Formula; Symmetry; Functional; Mean atomic volume [Å^3/atom]
MgZnTe2; Pmn21; r²SCAN+rVV10; 30.7